formula  space group  system  method  remark  result
gas-phase reaction Sn(thd)2 → Sn(thd) + thd  -  thd: 2,2,6,6-tetramethyl-3,5-heptanedionato  a collision-limit estimate on PBE0-D3(BJ)  not checked against measurements  log10(k∞,max/s⁻¹) at 200 °C -17.5; log10(k∞,max/s⁻¹) at 300 °C -10.6; log10(k∞,max/s⁻¹) at 400 °C -5.8
Si substituting for one Ru atom in the outermost plane of stepped Ru(10-15)  -  -  RPBE on rescaled rev-vdW-DF2 geometries  the same calculation in rev-vdW-DF2 missed its lab check on pure metals  substitutional energy of Si at the Ru site (μ_Si and μ_Ru from the pure solids) -1.99 eV; energy change on moving the impurity to this site from an equivalent site 3.9 Å below the surface -1.54 eV
HfAl  Cmcm  jump of one host Hf atom into a neighboring Hf vacancy, 3.28 Å jump with fractional vector 0.5, 0.17, 0.5  PBEsol  not checked against measurements  energy barrier E_b 1.61 eV
nickel disilicide  Fm-3m  γ-line for a rigid shift of 1/2[1-10] on the (111) plane, slip plane in the smaller of the interplanar spacings, 0.78 Å  r2SCAN  not checked against measurements  unstable SFE with out-of-plane relaxation only 2278 mJ/m²; normalised shear displacement at the peak of the γ-line, out-of-plane relaxation only 0.5; maximum restoring stress, relaxation along the plane normal only 30.05 GPa
solid Rh(acac)(C2H4)2  -  4 formula units per primitive unit cell of the Pnma molecular crystal  r²SCAN+rVV10//rev-vdW-DF2  the same calculation in rev-vdW-DF2 missed its lab check on differences between like compounds  static energy of sublimation ΔE_sub, phonons and molecular vibrations excluded 111.6 kJ/mol; sublimation enthalpy ΔH_sub at 298 K 106.7 kJ/mol
the gas-phase reaction TiCp(OMe)3 → Ti(OMe)3 + Cp  -  -  CCSD(T)//PBE0-D3(BJ)  not checked against measurements  BDE_298 309.9 kJ/mol
amorphous indium gallium zinc oxide with an atomic ratio of In:Ga:Zn = 1:3:2  -  O atom (bonded to 2 In and 1 Ga; 3.95 Å from the defect) at an O vacancy (charge 0; the missing O was bonded to 1 In, 1 Ga and 1 Zn; nearest metals Zn at 1.7 Å, In at 2.0 Å, Ga at 2.6 Å, Zn at 3.2 Å and Ga at 3.6 Å)  r2SCAN  not checked against measurements; a learned potential made the glass; with the core hole its sign may differ  O 1s binding energy shift in the initial-state approximation, relative to the O mean in the pristine film -0.19 eV; ΔE_B(O 1s, initial state) with respect to the same site in the defect-free cell 0.14 eV
polar o-phase (Pca21) HfO2 (001) film with 6 layers of metal ions and vacuum on both sides  -  c is the polar axis, NH on O sites at 2 per 26 Å² on each surface, faces assigned from the as-cleaved polarization  r²SCAN+rVV10  not checked against measurements; the film left that phase as it relaxed, and what it became depends on the search  separation of cation layers 1 and 2 (layer 1 at the face with positive polarization charge) 2.496 Å; separation of cation layers 2 and 3 (layer 1 at the face with positive polarization charge) 2.611 Å; separation of cation layers 3 and 4 (layer 1 at the face with positive polarization charge) 2.605 Å; separation of cation layers 4 and 5 (layer 1 at the face with positive polarization charge) 2.611 Å; separation of cation layers 5 and 6 (layer 1 at the face with positive polarization charge) 2.496 Å
bare RuAl(110)  -  Cl atom (in Cl3MoO; bonded to Mo, and to Al and Ru of the surface) of reacted MoOCl4 (split into Cl3MoO (on Al and Ru) and Cl (on Al and Ru)), coverage 1.00 per nm²  RPBE ΔSCF on r²SCAN+rVV10 geometries  its lab check passed, but had no case like this; other products may be lower  Cl 2p3/2 binding energy (referenced to the Fermi level, calibrated to one measured line) 198.58 eV
complexation reaction [VCl5(H2O)] + Cl⁻ ⇌ [VCl6]⁻ + H2O in aqueous solution  -  -  PBE0-D3(BJ)/SMD//B3LYP-D4 with no outer waters  the same calculation in ωB97M-V/SMD missed its lab check; the method's mean absolute error on like measurements is 8.8 log units  log₁₀ K_bind (25 °C) 9.0
gas-phase dissociation TaCl3(NMe2) → TaCl3 + NMe2  -  -  ωB97M-V//ωB97X-D3(BJ)  not checked against measurements; a ground state's spin is unsure; spin-contaminated  bond strength (BDE, 0 K) 3.70 eV
monoclinic gallium oxide  -  Al-for-Ga substitution adjacent to a native O interstitial, charge 0, on the Ga site with 6 O at 1.94 to 2.07 Å and the O site with 3 Ga at 1.84 to 1.94 Å, atom: O with 1 O at 1.46 Å, 1 Al at 1.84 Å and 1 Ga at 1.87 Å, bonded to the defect's own O  PBEsol ΔSCF on r²SCAN geometries  such values missed their lab check  ΔE_B(O 1s) relative to the same site in the perfect lattice 1.79 eV; O 1s binding energy minus its site-averaged value in the defect-free lattice 1.57 eV
phenol adsorbed on fluorinated α-Al2O3(0001), with 15.3 bridging F per nm²  -  coverage 0.73 per nm², intact  r²SCAN+rVV10  not checked against measurements  adsorbate binding energy E_b (more negative = stronger binding) -0.47 eV
the reaction MoCp2* + O* → Mo(cyclo[CCHCHCHCH])(Cp)* + OH* on Mo(111)  -  -  optB88-vdW//rev-vdW-DF2  this method puts whole depositions too far uphill  energy of reaction with all species adsorbed separately 0.42 eV
amorphous InGaZnO4 (cooled at 3 K/ps)  -  Ga atom (bonded to 4 O; 3.35 Å from the defect) at an O vacancy holding one H (charge -1; as H on metal; the missing O was bonded to 2 In, 1 Ga and 1 Zn; nearest metals In at 1.3 Å, In at 2.1 Å, Ga at 2.3 Å, Zn at 2.7 Å and Ga at 3.4 Å)  HSE06 on r²SCAN geometries  such values missed their lab check; a learned potential made the glass; metals trap two of the electrons, and in HSE06 such forms are almost never as stable as charge +1  NQCC C_Q for Ga-71 -22.2 MHz
wurtzite aluminum nitride  -  Na-for-Al substitution  r2SCAN  -  Bader charge of the Na atom in charge state -2 0.81 e
Al0.67Sc0.33N:Ca,Hf (2.08 and 2.08 cat%, respectively), layered hexagonal structure with the layers fixed flat  -  fully relaxed, single Al30Sc16HfCaN48 SQS  r²SCAN+rVV10  -  Hf effective coordination number 4.9; d_mean(Hf), bond length 2.092 Å; N effective coordination number 4.5; d_mean(N), bond length 2.024 Å
CO on Si0.5Ge0.5(100) with Si–OH and Ge–H on every dimer, arranged on alternate sides of the row  -  coverage 0.82 × 10¹⁴ cm⁻², molecular state  r²SCAN+rVV10  one random arrangement of the alloy; at best metastable, as a reacted form is lower in r2SCAN+rVV10  deformation energy of the substrate 0.02 eV; adsorbate distortion energy 0.00 eV; adsorbate-surface interaction energy E_int at the adsorbed geometry -0.24 eV; nonlocal correlation contribution to the adsorption energy (dispersion) -0.08 eV; zero-point energy change upon adsorption (ΔZPE) 0.03 eV; ω_max of the adsorbate (harmonic) 2213 cm⁻¹
gaseous AuCl(CNMe)⁻  -  doublet, anion of: chloro(methyl isocyanide)gold  ωB97X-D3(BJ)  -  energy of zero-point vibrations 1.281 eV; lowest harmonic wavenumber ν̃_min 64 cm⁻¹; highest vibrational frequency in the harmonic approximation 3096 cm⁻¹
polar orthorhombic (Pca21) ZrO2 with Y on 6.25% of the cation sites and compensating vacancies on 1.56% of the O sites  -  (111) film at +1% biaxial strain, one quasi-random Zr30Y2O63 cell, uniform polarization reversal with oxygen crossing the cation planes, through Pbcm  PBEsol  the same calculation in r2SCAN+rVV10 missed its lab check; real films switch at far lower fields  E_c,int from the path's maximum slope, forward direction 16.7 MV/cm; ideal coercive field from the steepest point of the switching energy profile, backward 15.5 MV/cm
hydrogenated amorphous silicon carbonitride (SiCN:H) with 39% H (modelled as Si36N22C28H54)  -  one CO2 molecule, at one cell's bottleneck, centred 1.96 Å from the nearest atom of the undisturbed glass, closest contact C to H 2.12 Å, at the transition state  r²SCAN+rVV10  the glass is a bond-switching model; for the intact gas, which may also react with the glass  7th highest guest harmonic frequency in the frozen-host approximation 130 cm⁻¹; 8th highest guest harmonic frequency in the frozen-host approximation 120 cm⁻¹
gaseous MgI(OH)  -  name: hydroxoiodomagnesium  ωB97M-V without VV10//ωB97X-D3(BJ)  -  permanent electric dipole moment 1.64 D
vacancy-compensated Nd-doped Pca2₁ ZrO2, Nd on 6.25% of cation sites and vacancies on 1.56% of O sites  -  fully relaxed, single Zr30Nd2O63 SQS  LDA  not checked against measurements  a-axis lattice constant 5.234 Å; cell length b 5.039 Å; cell parameter c 5.069 Å
H-covered Si(001) 2×1 with one As atom bonded to the first atom as its dimer partner  -  reaction H* + H* → H2(g) (recombinative desorption) at neighbouring atoms of two dimers in one row (Si-H and Si-H), As not H-terminated, 2.36 nm² slab cell  rev-vdW-DF2//r²SCAN+rVV10  not checked against measurements  energy of reaction to the separated products 2.25 eV; reaction energy ΔE before by-product desorption, products adsorbed 2.17 eV; E_des (product) 0.08 eV